Computed values

crystal & theory & interatomic distance from antimony to the carbon atom of the leaving ligand in the reactant [Å] & total Wiberg-Mayer bond order to the leaving ligand & k_rel (relaxed force constant) of the bond undergoing dissociation [N/m] & QTAIM charge of the leaving ligand in the reactant [e] & D_e to unrelaxed fragments [kJ/mol] \\
\hline
the gas-phase reaction SbPh3 → SbPh2 + Ph & PBE0-D3(BJ) & 2.147 & 0.90 & 218 & -0.38 & 304 \\
gas-phase reaction SbMe2Et → SbMe2 + Et & PBE0-D3(BJ) & 2.167 & 0.93 & 200 & -0.34 & 271 \\
gas-phase reaction Sb(iBu)Cl2 → SbCl2 + iBu & PBE0-D3(BJ) & 2.152 & 0.92 & 200 & -0.27 & 274 \\